Computed values

DFT-r2SCAN run on zinc-blende GaAs in F-43m, As on Ga's site next to Te on As's site, charge +1 finished: Bader partial charge q on one arsenic atom lying 1.7 Å from the defect center = 0.08 e, average net Bader charge of 3 arsenic atoms at a distance of 2.7 Å from the defect centre = -0.49 e, average net Bader charge of 3 gallium atoms at a distance of 3.9 Å from the defect centre = 0.65 e, average net Bader charge of 4 gallium atoms at a distance of 4.0 Å from the defect centre = 0.67 e, average net Bader charge of 3 gallium atoms at a distance of 4.3 Å from the defect centre = 0.67 e, average net Bader charge of 2 arsenic atoms at a distance of 4.6 Å from the defect centre = -0.66 e